Within DFT-LDA, Ca$_{2}$HgO$_{3}$ (Immm) is found to have a formation energy of -2.34 eV per atom.

Within rev-vdW-DF2, Sn$_{2}$HfBr$_{8}$ (C2/m) is found to have a volume per atom of 33.8 Å³ per atom.

Ba$_{2}$HfSnS$_{6}$ (Pmn2$_{1}$) was studied in LAK (remark: doubtful: it includes the strain energy of another functional's geometry), where its formation energy equals -1.71 eV per atom.

Co$_{2}$Al$_{5}$ (P6$_{3}$/mmc) (+1.6% biaxial strain in the (11-20) plane) was studied in r²SCAN, where its cell parameter along the c axis equals 7.631 Å, its crystallographic density D$_{x}$ equals 4.367 g/cm^3, its nearest-neighbor distance averaged over all atoms equals 2.372 Å, its shortest Al–neighbor distance in the first coordination shell equals 2.333 Å, its longest Al–X distance (X = first-shell neighbor) equals 3.106 Å and its strain perpendicular to the (11$\bar{2}$0) plane equals -1.016 %. Experimentally, unstrained Co2Al5 (Co2Al5 type, P63/mmc) has a = 7.671, c = 7.608 Å. Experimentally, unstrained Co2Al5 (P63/mmc) has a density of 4.329 g/cm³ (X-ray).

ordered Hg$_{0.2}$Zn$_{0.8}$S$_{0.6}$Se$_{0.4}$ (Imm2) (-1.2% biaxial strain in the (100) plane) was studied in HSE, where its calculated lowest direct band-gap energy E$_{dir}$ equals 2.089 eV, its E$_{strained}$ − E$_{unstrained}$ equals 2.614 meV/atom and its average of the two in-plane principal stresses (tension taken as positive) equals -1.482 GPa.

A sheet of H2CoO2 (spins parallel) was studied in rev-vdW-DF2, where its near-Fermi-level density of states (DOS, window half-width ≈ 0.4 eV) equals 0.624 states/eV per atom, its spin polarization near E$_{F}$ equals -88.26 % and its maximum site-projected spin moment equals 2.606 μB.

Mo$_{3}$CrN$_{4}$ (R$\bar{3}$m) was studied in SCAN+rVV10 (remark: doubtful: it includes the strain energy of another functional's geometry), where its formation energy equals -0.40 eV per atom.

BaCa2ScO4F (I4/mcm) was studied in r²SCAN, where its calculated band gap equals 4.61 eV.

Within SevenNet-l3i5 (machine-learned potential), Ti$_{2}$FeCo$_{2}$ (Immm) (-1% uniaxial strain along [001]) is found to have a volume per atom of 13.5 Å³ per atom.

CoPd$_{2}$PtNi$_{4}$ (P4/mmm) was studied in GGA-PBEsol, where its calculated band gap equals 0.00 eV.

NiGeO$_{3}$ (R$\bar{3}$) (R-3 order with 25% unlike pairs) was studied in r²SCAN, where its magnetization M equals 0.40 Bohr magnetons per atom.

MnTl$_{12}$ (Im$\bar{3}$) was studied in DFT-LDA, where its magnetization M equals 0.31 Bohr magnetons per atom.

Within GGA-PBEsol, KUCuTe$_{3}$ (Cmcm) is found to have a formation energy of -0.60 eV per atom.

Within r²SCAN, Pt$_{3}$AuGa$_{4}$ (P4/mmm) is found to have a volume per atom of 15.4 Å³ per atom.

Within r²SCAN, VIn4 (Im-3m) is found to have a cell parameter a of 6.323 Å, a crystallographic density D$_{x}$ of 6.703 g/cm^3 and a nearest-neighbor distance averaged over all atoms of 2.738 Å.

MgAl$_{2}$O$_{4}$ spinel (-1.5% biaxial strain in the (110) plane, other dimensions held) was studied in MACE-MPA-0 (machine-learned potential), where its E$_{strained}$ − E$_{unstrained}$ equals 6.398 meV/atom and its average of the two in-plane principal stresses (tension taken as positive) equals -7.290 GPa.